r2SCAN+rVV10 run on triclinic C30H24CoN8O10 [P-1, triclinic] finished: dNN(C–C) = 1.36 Å, Co–O nearest-neighbor distance = 1.90 Å
r²SCAN run on rhombohedral K3BN2 [R-3c, rhombohedral] finished: B–N nearest-neighbor distance = 1.35 Å, K–N nearest-neighbor distance = 2.86 Å
r2SCAN+rVV10 run on orthorhombic Na2AsTe2 [P2_12_12_1, orthorhombic] finished: dNN(As–As) = 2.50 Å, As–Te nearest-neighbor distance = 2.59 Å, Na–As nearest-neighbor distance = 3.03 Å, Na–Te nearest-neighbor distance = 3.12 Å
r²SCAN run on hexagonal scandium manganese silicide (ScMn3Si2) [P6/mmm, hexagonal] finished: Mn–Si nearest-neighbor distance = 2.42 Å, Sc–Si nearest-neighbor distance = 2.98 Å